TiMnTe4 [P-3m1], point defect Sb_Te (next to 3 Ti), substituted fraction x = 1/16 by r²SCAN (remark: doubtful: it includes the strain energy of another functional's geometry) => substitution energy 1.2 eV
Ba3AuGa [Fmmm] by r²SCAN => a 7.577 Å, lattice parameter b 10.16 Å, length of lattice vector c 18.83 Å
ZrNb2Si2C5 [P3m1], point defect Al_Si (site 2 of 2), substituted fraction x = 1/8 by r²SCAN => density of states within about 0.4 eV of the Fermi energy 0.225 states/eV per atom
Pt4CuGa [C2/m], (1 0 0) surface, film 5.5 angstroms in thickness by HSE (remark: doubtful: it includes the strain energy of another functional's geometry) => surface formation energy 1.8 J/m²
TiMo3C2N2 [P3m1], point defect P_C (next to 3 Mo and 3 Ti), substituted fraction x = 1/8 by GGA-PBEsol => density of states within about 0.4 eV of the Fermi energy 0.441 states/eV per atom, spin polarisation of the electronic states near the Fermi level -2.81 %, total spin moment per cell 0.834 Bohr magnetons, maximum spin magnetic moment on a single atom 0.114 Bohr magnetons
In4AlP4As [I-4m2], Zn substituting for Al, 1 in 5 by HSE => calculated widest DOS gap near the Fermi level E_F 1.460 eV, calculated energy gap between occupied and unoccupied states 0.000 eV
Ti3NbFe2 [P4/mmm] by GGA-PBEsol => density of states within about 0.2 eV of the Fermi energy 0.660 states/eV per atom, modulus of rigidity (Hill average) 68.60 GPa, polycrystalline Young's modulus (Hill) 182.7 GPa, C11 337.9 GPa, C12 100.4 GPa, C13 129.1 GPa
LaRh2Si2N [I4/mmm], (1 0 0) surface, film 8.0 angstroms in thickness by r²SCAN => calculated band gap E_g 0.0 eV
Mg3ZnAl3Ge2 [P31m], point defect V_Al^{0}, relative to the pure elements, supercell of 27 atoms by PET-OMat-S (machine-learned potential) => ΔE_f 0.3 eV
SrPdNiGa5 [Imm2], (010) surface, 7.1 Å film by HSE12s (remark: doubtful: it includes the strain energy of another functional's geometry) => surface formation energy 1.1 J/m²
zinc blende aluminum arsenide [F-43m], (1 1 0) surface, film 12.1 angstroms in thickness by r²SCAN => IP 5.6 eV [measured: AlAs (F-43m): ionisation energy = 6 eV]
Fe4Al3 [I4/mmm] by MACE-MPA-0 (machine-learned potential) => enthalpy of formation -0.2 eV/atom